First-principles data

Compound, Space group, System, Method, Remark, Result
Bi3Se4, "R-3m, rhombohedral", -, r²SCAN+D3(BJ), -, density of states within about 0.4 eV of the Fermi energy 0.326 states/eV per atom
Ba2SrCaTi4O12, "I4/mmm, tetragonal", -, rigid-ion Morse (force field), -, modulus of rigidity (Hill average) 88.42 GPa; Hill Young's modulus E_H 225.5 GPa; frequency of the highest optical mode at Γ in the computed cell 736.1 cm^-1; ν (Hill average) 0.275; polycrystalline P-wave velocity 7.324 km/s; polycrystalline shear wave velocity 4.080 km/s
TaMoS4, "P-6m2, hexagonal", "Ta-site Re (Re_Ta), sublattice concentration 1/4", GGA-PBE, -, density of states within about 0.4 eV of the Fermi energy 0.174 states/eV per atom
CoCuAl2, "P4/mmm, tetragonal", "(110) surface, 10.2 Å thick", vdW-DF-cx, -, work function 4.8 eV
KZnBi, "P4/nmm, tetragonal", "(100) surface, 4.7 Å thick", MACE-MPA-0 (machine-learned potential), -, surface formation energy 0.3 J/m²
Ca4Se3S, "Pm-3m, cubic", -, PET-MAD-S 1.6+D3(BJ) (machine-learned potential), -, Debye temperature from elastic wave velocities 361.9 K
MoSSe, "P6_3mc, hexagonal", "isolated sheet, 1 ML", optB88-vdW, doubtful, electron band mass 0.55 m_e
TiWCP, R3m, "(11-20) surface, 7.8 Å film", GGA-PBEsol, -, work function 4.4 eV
RhCo2, "P-6m2, hexagonal", "Co-site Au (Au_Co) (site 3 of 5), 12.5% Au doping", WC, -, density of states within about 0.4 eV of the Fermi energy 1.149 states/eV per atom; near-E_F spin polarization -30.19 %; net spin magnetisation per cell 14.75 Bohr magnetons; highest spin moment of any atom 1.943 Bohr magnetons
CsSbO2, "C2/c, monoclinic", "(001) surface, 4.7 Å thick", HSE06@PBE, -, calculated VBM–CBM gap 3.6 eV
In3P2As, P3m1, "Ru substituting for In (next to 1 As and 3 P), 1 in 12", SCAN, "doubtful: the moment doesn't fit the electron count, so bands are partly filled on this k-mesh", net spin magnetisation per cell 0.602 Bohr magnetons; highest spin moment of any atom 0.331 Bohr magnetons
PdAuSn8, "C222, orthorhombic", "(100) surface, 6.6 Å thick", PET-OMat-S (machine-learned potential), -, surface formation energy 0.4 J/m²